First-principles data

clean β-Si3N4(0001) slab, F atom (in F3Si; bonded to Si; one of 2 alike) of reacted SiF4 (split into F3Si (on N and Si) and F (on Si)), adsorbed at an areal density of 0.67/nm² | r2SCAN+rVV10 (remark: the surface is metastable, as it has a lower form; other products may be lower) | bond length d(F-Si): 1.55 Å | z coordinate relative to the highest non-hydrogen atom of the slab without adsorbate: 1.6 Å
Si(111) slab with every first-layer Si terminated by a single CH3, F atom (bonded to Si of the surface) of reacted ClF3 (split into ClF (with no bond to the surface), CH3F (with CH3 from the slab, with no bond to the surface) and F (on Si)), adsorbed at an areal density of 0.87/nm² | r2SCAN+rVV10 (remark: other products may be lower) | d(F–Si_surf): 1.64 Å | z coordinate relative to the highest non-hydrogen atom of the slab without adsorbate: -0.4 Å